First-principles data

r²SCAN gives 4H-SiC (-1% equibiaxial strain in (11-20)) a lattice strain perpendicular to the (11-20) planes of 0.323 %. HSE gives TaNb5S6 (space group P-31m) (+3% equibiaxial strain in (0001)) a calculated band gap of 0.0 eV.